First-principles data

hybrid DFT (HSE06) gives monoclinic BaMg2ZnGa2Ge2O10F2 (space group No. 5) a computed Eg (direct) of 5.14 eV, a calculated density of 4.58 g/cm3 and a decomposition energy (negative if stable) of -3 meV atom⁻¹. hybrid DFT (HSE06) gives monoclinic Li7Ag5Sc4Sn4O20 (space group No. 12) a computed Eg (direct) of 3.34 eV. hybrid DFT (HSE06) gives orthorhombic AuAlF8 (space group No. 56) a computed Eg (direct) of 3.72 eV. DFT (r2SCAN) gives orthorhombic In8Ga3N11 (space group No. 36) a computed Eg (direct) of 0.51 eV. HSE06+D3 predicts that monoclinic InNHF (space group No. 4) has a computed Eg (direct) of 2.48 eV, a computed Eg (with SOC) of 2.48 eV and a decomposition energy (negative if stable) of 47 meV atom⁻¹. HSEsol gives HgZn6O7 (space group R3) a computed Eg (direct) of 1.56 eV, a calculated density of 6.86 g/cm3 and a decomposition energy (negative if stable) of 44 meV atom⁻¹. hybrid DFT (HSE06) predicts that monoclinic LiW3O9F (space group No. 9) has a computed Eg (direct) of 3.98 eV and a computed Eg (with SOC) of 3.63 eV. hybrid DFT (HSE06) predicts that cubic BiGaO3 (space group No. 206) has a computed Eg (direct) of 3.77 eV.